Task: estimate the HISS result for missing O atom with N added, near the boundary of amorphous HfO2 on amorphous InGaZn4O7 (2.7 Å into the a-InGaZn4O7 from interface 1) (remark: one site in one model; a metastable level in HSE06; the glass itself may hold the carrier; the defect moves or rebonds away from this site; includes a wider rearrangement of the stack; an unsure charge correction; its depth differs with its charge; the same calculation in HSE06 missed its lab check).
Answer: (+4/+3) charge transition level above the VBM of amorphous InGaZn4O7 3.00 eV